DFT results

β-Ga2O3 (space group C2/m), Cd on Ga's site, octahedral Ga site, charge -1 | DFT (r2SCAN) | on-site force constant of Cd along the softest direction: 9.2 eV/Å² | intermediate principal value of the onsite force-constant tensor Φii of the cadmium atom: 15.8 eV/Å² | Cd self-force constant along the stiffest principal axis: 17.4 eV/Å²